DFT results

r²SCAN predicts that ZnIn2Sn [P4/mmm] has a number of electrons in occupied 5s states per Sn atom of 1.7, an occupied Sn 5s band centre relative to E_F of -6.59 eV, a number of electrons in occupied 5p states per Sn atom of 2.6 and an occupied Sn 5p band centre relative to E_F of -3.03 eV.